Within HSE06@PBE, a neutral S-on-Se antisite (site 2 of 2) in a sheet of Mo3S4Se2 (27-atom cell) (remark: doubtful) is found to have an electron affinity of 3.55 eV.
The (11-20) surface of In2PAs (space group P3m1) (4.3 Å film) was studied in WC, where its electron affinity equals 3.46 eV.
the orthorhombic Ga2InP2As (010) surface (space group Imm2) (12.0 Å film) was studied in LDA, where its electron affinity equals 4.59 eV.
the monoclinic ordered Hf0.5Zr0.5O2 (010) surface (space group Pc) (15.1 Å film) was studied in PBE, where its electron affinity equals 3.53 eV.